Simulation summary

compound, system, functional, remark, "avg. ICOHP (Si–C back bonds, intact), before modification, surface Si binding 1 added O [eV]", "avg. ICOHP (Si–C back bonds, intact), after modification, surface Si bound to 1 added O [eV]"
initially bare 4H-SiC(112̄0) after adsorption of 7.5 O per nm², 1.07 nm^2 surface supercell, r2SCAN+rVV10, "a rebuilt layer, which a real surface needn't reach; from a provisional projection", -7.27, -7.40